Simulation summary

TASK run on interstitial hydrogen close to the interface of SiO₂ with the (001) face of silicon (model 2), 0.1 Å into the Si from interface 2, bonded to 2 Si at charge +1, bonded to 1 Si at charge -1 (remark: one site in one model; one charge is only metastable; the same calculation in HSE06 missed its lab check) finished: 0/-1 trap level above the silicon valence band edge = 1.01 eV